PBEsol on HSE06 geometries run on β-Ga2O3 in C2/m, Re on Ga's site, charge +1, spin 3/2, on the Ga site with 6 O at a mean 2.00 Å, about Cs symmetry finished: net spin magnetization summed over all Ga sites = 0.11 electrons, net spin magnetization summed over all O sites = 0.74 electrons, net spin magnetization summed over all Re sites = 2.15 electrons
DD-PBE0 on HSE06 geometries run on baddeleyite (zirconia), Ga–Ti complex (GaZr–TiZr), charge 0, spin 1/2, about C1 symmetry (remark: a lower, rearranged state exists) finished: net spin magnetization summed over all Ga sites = 0.00 electrons, net spin magnetization summed over all O sites = 1.05 electrons, net spin magnetization summed over all Ti sites = -0.04 electrons, net spin magnetization summed over all Zr sites = -0.01 electrons